Calculated properties

[PBEsol] diffusion of the pair of substitutional Ru and a vacancy on Al sites along the coincidence interface of Al3Sc(111) with O-terminated α-quartz SiO2(0001), 3:4 lattice match, 30° rotation, strains of 1.7% and 1.7% in SiO₂ (remark: the same calculation in r2SCAN missed its lab check; an idealized interface; a lower structure may exist): segregation energy relative to the same defect in bulk Al₃Sc (negative = favourable) = -2.03 eV
[r²SCAN] diffusion of the interstitial F along the coincidence interface of Al3Sc(111) with Ta-terminated WC-type TaN(0001), 1:4 lattice match, 0° rotation, strains of -1.6% and -1.6% in TaN (remark: this method missed its lab check; an idealized interface): segregation energy relative to the same defect in bulk Al₃Sc (negative = favourable) = -0.28 eV
[r²SCAN] diffusion of the pair of substitutional S and a vacancy on Sc sites along the Σ5 (310)[001] symmetric tilt grain boundary in L12 Al3Sc (remark: not checked against measurements): segregation energy relative to the same defect in bulk Al₃Sc (negative = favourable) = -1.81 eV